{"formula": "Ca₂ZrPt₇P₃", "sg": "I4̄m2", "xc": "DFT-HSE06", "calculated energy gap [eV]": 0.00}